First-principles data

Crystal  Space group  Case  Functional  Remark  Result
a-SiO2, surface OH number density = 4.1 per nm²  -  etch step (*O)2SiF2 + HCl(g) + H2O(g) → (*O)SiClF2 + *OH + H2O(g) (HCl breaking the Si-O back bond, with H2O as the proton's relay; once the site has reacted with 1 HF), at a site where one Si atom starts bonded to F at 1.57, F at 1.58, O at 1.59, O at 1.61 Å, 1.45 nm² cell  rev-vdW-DF2//r2SCAN+rVV10  not checked against measurements; a proton is already shared or passed in the adsorbed state; one patch of a glass that a learned potential made; one site of one small amorphous model; the surface is metastable, as it has a lower form  co-adsorption energy of both molecules before reaction (negative if bound) -1.17 eV
amorphous mixed oxide of indium, gallium and zinc in the atomic proportions 4:1:1  -  O atom (bonded to 2 In and 1 Ga; 3.90 Å from the defect) at interstitial H (charge -1; as a hydroxyl; nearest metals In at 2.6 Å, In at 2.7 Å, In at 2.8 Å, Zn at 3.2 Å and In at 3.2 Å)  r2SCAN  not checked against measurements; a learned potential made the glass; it may ionize in a larger cell; metals trap two of the electrons, and in HSE06 such forms are almost never as stable as charge +1; without the cell's charged background, about 0.2 eV higher per unit of positive charge; with the core hole its sign may differ  initial-state O 1s binding-energy shift (relative to its element's mean in the defect-free film) -0.20 eV; initial-state O 1s binding-energy shift (relative to the same atom without the defect) -0.04 eV
OH/H-terminated Si0.5Ge0.5(100) (OH on Si and H on Ge of each dimer, alternating sides along the row)  -  N atom (in C8H25N4Zr; bonded to H, 2 C and Zr) of reacted Zr(NMe2)4 (turned into C8H25N4Zr (with H from the slab, on O)), coverage 0.82 per nm²  PBEsol ΔSCF on r2SCAN+rVV10 geometries  its lab check passed, but had no case like this; one random arrangement of the alloy; other products may be lower  core-level N 1s binding energy (from the vacuum level of the adsorbate-free surface, calibrated to one measured line) 404.33 eV
sinoite (Si2N2O)  -  Ca_i diffusion, path: the lowest for long-range travel along one line, charge +2  r2SCAN  not checked against measurements  lowest principal value of the saddle's elastic dipole less the ground state's orientation average (positive if it expands the crystal) -3.4 eV; middle principal value of the saddle's elastic dipole less the ground state's orientation average (positive if it expands the crystal) -0.9 eV; highest principal value of the saddle's elastic dipole less the ground state's orientation average (positive if it expands the crystal) 10.0 eV
(111) surface of germanium with every outermost atom terminated by a single hydrogen atom  -  etch step (*Ge)SiH2(OH) + H2O(g) → *GeH + SiH2(OH)2(g) (H2O breaking the last Si-Ge back bond), 1.25 nm² cell  r2SCAN+rVV10  -  Si-O distance at the transition state (a bond that the reaction forms) 1.83 Å; Ge-H distance at the transition state (a bond that the reaction forms) 2.34 Å; O-H distance at the transition state (a bond that the reaction breaks) 1.00 Å; Si-Ge distance at the transition state (a bond that the reaction breaks) 3.00 Å
C-type Y2O3  -  Zn incorporated on the Y sublattice, charge -2, spin 1/2, on the Y site with 6 O at a mean 2.28 Å, about C1 symmetry, nucleus: O with 1 Zn at 2.01 Å and 3 Y at 2.23 to 2.29 Å, 2.01 Å from the atom with the most spin  r2SCAN on HSE06 geometries  this charge is never the stable one  quadrupole coupling eQVzz/h of ¹⁷O -2.16 MHz; net spin on the atom (in its Voronoi cell) 0.073 electrons
clean Si-Co-Si trilayer-terminated CoSi2(111)  -  Cl atom (bonded to P; one of 3 alike) of intact adsorbed PCl3, coverage 0.91 per nm²  PBEsol ΔSCF on r2SCAN+rVV10 geometries  not checked against measurements; at best metastable, as a reacted form is lower  core-level Cl 2p3/2 binding-energy shift (relative to Cl bonded to P in gaseous PCl3, after adding the adsorbate-free surface's work function) -2.15 eV
surface reaction between Zn(C2H5)2* and WOCl4* giving Zn(C2H5)2Cl* and WOCl3* on tungsten (110)  -  -  r2SCAN+rVV10//rev-vdW-DF2  this method puts whole depositions too far uphill; a bond is so stretched that an adsorbate may be little more than its pieces  reaction energy (each species adsorbed separately) 0.67 eV
H2(ads) on (Al,Ir)-terminated IrAl(110) with N(CH3)2(ads) already present at 2.9 nm⁻²  -  1.02 nm² cell  optB88-vdW//rev-vdW-DF2  the same calculation in rev-vdW-DF2 missed its lab check on clean surfaces  adsorption energy (negative if bound) -0.10 eV
F/Si(100)-(2×1) (1 ML, one F per dimer atom)  -  Ta atom (bonded to 5 Cl, and to F of the surface) of intact adsorbed TaCl5, coverage 0.85 per nm²  HSE06 ΔSCF on r2SCAN+rVV10 geometries  its lab check passed, but had no case like this; its calibration, in a metal, may not carry over; less sure, as electrons probably drifted into a level that the hole pulls down; less sure for a transition metal in a compound  core-level Ta 4f7/2 binding energy (from the vacuum level of the adsorbate-free surface, calibrated to one measured line) 32.85 eV
cubic Al8SbAs7  F-43m, No. 216  Zr incorporated on the Al sublattice, an ordered alloy, on the 16e site with 4 As neighbours at a mean 2.48 Å, with the pure elements as reservoirs  rev-vdW-DF2 with HSE06 band edges  not checked against measurements  formation energy with Fermi level in mid gap 0.83 eV; most stable charge with Fermi level in mid gap 1 e
hydroxylated anatase TiO2(001) at a terminal OH coverage of 4.7 nm⁻²  -  surface O atom (bonded to Ti, and to Ti of the adsorbate; 0.4 Å above the adsorbate-free surface's top heavy atom) beside the adsorbed product of the step O-Ti(C5Me5)(OMe)2* + H2O → O-Ti(C5Me5)(OH)(OMe)* + MeOH (earlier: Ti(C5Me5)(OMe)3 binds at O-H and loses OMe as MeOH), coverage 0.78 per nm²  r2SCAN ΔSCF on r2SCAN+rVV10 geometries  its lab check passed, but had no case like this; the real surface's full reconstruction is left out; the product may have lower forms  core-level O 1s binding energy (from the vacuum level of the adsorbate-free surface, calibrated to one measured line) 535.43 eV; core-level O 1s binding-energy shift (relative to the substrate's own line) -0.22 eV; initial-state part of the O 1s shift (relative to the substrate's own line) -0.37 eV; final-state (screening) part of the O 1s shift (relative to the substrate's own line) 0.15 eV
a-In-Ga-O (cation ratio In:Ga = 1:2)  -  Ga atom (bonded to 4 O; 2.52 Å from the defect) at an O vacancy holding two H (charge +2; as one H on metal and a hydroxyl; the missing O was bonded to 2 Ga; nearest metals Ga at 1.8 Å, Ga at 2.0 Å, Ga at 2.7 Å, In at 3.3 Å and In at 3.5 Å)  r2SCAN  not checked against measurements; a learned potential made the glass; without the cell's charged background, about 0.2 eV higher per unit of positive charge; with the core hole its sign may differ  initial-state Ga 1s binding-energy shift (relative to its element's mean in the defect-free film) -0.02 eV; initial-state Ga 1s binding-energy shift (relative to the same atom without the defect) 0.16 eV
clean InP(110)  -  reaction GeH4(g) → GeH3* + H* (dissociative adsorption; GeH3 goes to the In atom and H to the P atom) at two bonded surface atoms (bare In and bare P), 1.47 nm² cell  RPBE//r2SCAN+rVV10  r2SCAN+rVV10 missed its lab check on barriers  activation barrier (from the adsorbed state) 1.28 eV; transition-state energy (relative to the separated reactants) 1.38 eV; reverse barrier 1.24 eV; overall barrier (largest rise from any state to a later one) 1.38 eV
Al2O3 (amorphous, 7.2 surface F per nm²)  -  C atom (bonded to H, O and 2 C) of intact adsorbed AlMe2(OiPr), coverage 0.90 per nm²  r2SCAN on r2SCAN+rVV10 geometries  one small patch, and a learned potential made the glass; the surface is metastable, as it has a lower form; a bond of the surface opens  Bader charge of C (ground state) 0.44 e; Bader charge of C (with the core hole, counting its charge) -0.60 e; adsorbate's gain of Bader electrons with the core hole (which overstates the charge transfer) 0.08
the aqueous equilibrium [Co(C2H7NO)(H2O)4]³⁺ + C2H7NO ⇌ [Co(C2H7NO)2(H2O)2]³⁺ + 2 H2O  -  ligand, in any protonation state: ethanolamine  r2SCAN-D4/SMD//B3LYP-D4 with 12 explicit outer waters  the same calculation in ωB97M-V/SMD missed its lab check; the method's mean absolute error on like measurements is 2.9 log units  log10 of the binding constant at 25 °C 11.8
interstitial F at the coincidence interface of tetragonal MoSi2(110) with TiN(001)  -  one solute atom per 1.06 nm², matched at 6:12 surface cells, rotated by 1.7°, TiN strained by 2.7% and -3.8%  RPBE  the same calculation in r2SCAN missed its lab check; an idealized interface, with no sites tried inside the TiN  Rice-Wang change in the work of separation per solute atom (negative if embrittling) (solute on the TiN fracture surface) -3.04 eV
bixbyite In2O3  -  Rh incorporated on the In sublattice, on the In site with 6 O neighbours at a mean 2.18 Å, net spin 1 μB at charge +1 and 0 μB at charge 0  HSE06  -  transition level above valence band (+1/0) 1.40 eV; transition level below conduction band (+1/0) 1.21 eV
wurtzite AlN with Zn on 16.7% of the cation sites and Hf on 16.7% of the cation sites  -  (0001) film at -3% biaxial strain, one quasi-random Al32Zn8Hf8N48 cell, lowest unconstrained path found for polarization reversal in 48 formula units  r2SCAN  not checked against measurements  switching barrier 65.7 meV per formula unit
P substituted at the Ru position in non-crystalline Ru72B28  -  mean over sites  r2SCAN  not checked against measurements; a learned potential made the glass; some hops differ from the host atom's; sites were chosen for an easy hop of the host's atom  binding energy to a neighbouring Ru vacancy (positive if they attract) 0.37 eV
a-In-Ga-O (cation ratio In:Ga = 2:1)  -  In atom (with a share of the trapped electrons; neighbours O at 2.05, 2.09, 2.15 and 2.23 Å; nearest metal In at 2.91 Å; 2.16 Å from the defect) at an O vacancy with one H 2.6 Å away (charge -1; as H on metal; the missing O was bonded to 3 In and 1 Ga; the metals nearest to the vacant site are In at 1.7 Å, Ga at 2.2 Å, In at 2.2 Å, Ga at 2.5 Å and Ga at 3.5 Å)  LAK on r2SCAN geometries  such values missed their lab check, which had only other elements; a learned potential made the glass; metals trap two of the electrons, and in HSE06 such forms are almost never as stable as charge +1; the sign means little, as η is near 1  quadrupole coupling C_Q of ¹¹⁵In 137 MHz; field-gradient asymmetry η 0.90
InGaZnO4  -  lattice O atom given an initial recoil energy, layered, Ga/Zn-ordered structure, axes b < a < c, bonded to 2 Ga and 2 Zn, 182-atom cell at 0 K, kicked along [0.54 1 0.46], 52° from pointing at a bonded neighbour, on a line that passes 1.1 Å from the In atom 4.6 Å ahead, one trajectory after a recoil of 14.3 eV  r2SCAN molecular dynamics  -  number of vacant Ga sites left 0.00; number of vacant In sites left 0.00; number of vacant O sites left 1; number of vacant Zn sites left 0.00; number of atoms left out of place (interstitial, shifted or on another element's site) 2; number of atoms that took a like atom's site 0.00
RhAl  Pm-3m  Br migration by the interstitial mechanism, under 1 bar each of HBr and H2, as if the solution stayed dilute and no compound formed  r2SCAN+rVV10 + harmonic transition-state theory on rescaled r2SCAN geometries and vibrations  not checked against measurements; the small cell strains the interstitial, raising its energy; the small cell strains the saddle, raising its energy  log10 of the permeability in atoms/(m s) (100 °C) -127.7; log10 of the permeability in atoms/(m s) (400 °C) -63.2; log10 of the permeability in atoms/(m s) (800 °C) -33.3
reaction MoO2Cl2(g) + 5/3 BH3(g) → Mo(s) + 2/3 BCl3(g) + BH2OH(g) + H2O(g)  -  -  RPBE//rev-vdW-DF2  this method missed its lab check, putting depositions too far uphill  electronic reaction energy -1.99 eV; reaction free energy with each gas at 1 bar (200 °C) -1.67 eV; reaction free energy with each gas at 1 bar (300 °C) -1.65 eV; reaction free energy with each gas at 1 bar (400 °C) -1.63 eV
bilayer of GaSe-type GaInSe2 (Se-In-Ga-Se from the bottom) on SnSe2 in AbC BccB stacking  -  sites lettered from the bottom, anions in capitals, strained to a common lattice  HSE06 on r2SCAN+rVV10 geometries  not checked against measurements  computed band gap 1.33 eV
amorphous In-Zn oxide (In:Zn = 5:1)  -  O atom (bonded to 4 In; 3.11 Å from the defect) at interstitial H (charge -1; as H on metal; nearest metals In at 1.8 Å, In at 1.9 Å, In at 3.0 Å, In at 3.5 Å and Zn at 3.6 Å)  LAK on r2SCAN geometries  such values missed their lab check; a learned potential made the glass; usually not the lowest form at this charge  quadrupole coupling C_Q of ¹⁷O -1.21 MHz
excess bromine atom in a-TaN  -  in one cell, at the most stable site, with nearby atoms Ta 2.67, Ta 2.70, N 2.74, Ta 2.88, Ta 2.88, N 2.94, Ta 3.02 Å away, without zero-point energy  PBEsol on rescaled r2SCAN geometries  not checked against measurements; a cell of the glass isn't fully settled; a most stable site has a host atom moved to another place, and a lower one may have been missed; a learned potential made the glass  solution energy at the most stable site (per atom, from Br2 gas) 0.80 eV
Cu  Fm-3m, No. 225  ordered alloy formed by replacing 1 out of every 16 Cu atoms with Cr, neutral Cu15Cr cell of symmetry Im-3m, in tension along [110], other stresses relaxed  PBEsol  not checked against measurements; earlier instabilities weren't tested  ideal tensile strength (first peak of the true stress) 5.50 GPa; engineering tensile strain at the peak stress 7.5 %; change in the ideal tensile strength from the pure host's -3.1 %
pristine C54 TiSi2(001)  -  C atom (bonded to 3 H and C, and to Ti of the surface) of intact adsorbed Ta(NtBu)(NEt2)3, coverage 0.64 per nm²  PBEsol ΔSCF on r2SCAN+rVV10 geometries  its lab check passed, but had no case like this; the thin slab distorts; the surface is metastable, as it has a lower form; partly dissociated, with a bond stretched by over 18%; at best metastable, as a reacted form is lower; a bond of the surface opens  core-level C 1s binding energy (from the Fermi level, calibrated to one measured line) 285.05 eV
zircon (ZrSiO4)  -  F incorporated on the O sublattice paired with P incorporated on the Si sublattice, charge 0  r2SCAN  such values missed their lab check, which had only other elements  initial-state Zr 3d binding-energy shift from the perfect crystal (one atom 2.8 Å from the defect's centre) 0.12 eV; initial-state Zr 3d binding-energy shift from the perfect crystal (one atom 3.5 Å from the defect's centre) 0.06 eV; initial-state Zr 3d binding-energy shift from the perfect crystal (one atom 5.8 Å from the defect's centre) -0.29 eV
beta-Ga2O3  C2/m, No. 12  Mg incorporated on the Ga sublattice paired with S incorporated on the O sublattice, charge 0, spin 1/2, on the O site with 3 Ga at a mean 1.91 Å and the Ga site with 6 O at a mean 2.00 Å, about C1 symmetry, nucleus: O with 3 Ga at 1.86 to 2.03 Å and 1 Mg at 2.14 Å, 2.98 Å from the atom with the most spin  HSE06  this charge is never the stable one  principal ¹⁷O hyperfine value (smallest in size) -5.22 MHz; principal ¹⁷O hyperfine value (middle in size) -5.43 MHz; principal ¹⁷O hyperfine value (largest in size) -15.0 MHz; core-polarization part of the isotropic ¹⁷O hyperfine coupling 2.40 MHz
diffusion of the pair of substitutional Cl and a vacancy on Cu sites along the (112)[1-10] symmetric tilt grain boundary in θ-CuAl2  -  -  RPBE  not checked against measurements; a path might leave an antisite behind; the defect's lowest form includes an antisite, and might come apart; a lower path may exist  migration barrier in the easiest direction minus the bulk's 1.04 eV; migration barrier in the easiest direction minus the bulk's, plus the segregation energy -0.17 eV